DFT results

crystal, space group, method, result
Mg3CdSnSiO8, R3m, SevenNet-0 (machine-learned potential), Hill shear modulus 52.27 GPa; Hill-averaged Young's modulus 139.0 GPa; highest zone-center phonon frequency of the computed cell 729.8 cm-1; formation energy referenced to the F-43m phases of Mg4SnSiO8 and Cd4SnSiO8 28.94 meV per atom
ordered MgZnSn0.5Si0.5O4, "Imm2, orthorhombic", rigid-ion Morse (force field), Hill shear modulus 52.42 GPa; Hill-averaged Young's modulus 140.9 GPa; highest zone-center phonon frequency of the computed cell 905.6 cm-1; formation energy referenced to the Imma phases of MgZnSnO4 and MgZnSiO4 28.93 meV per atom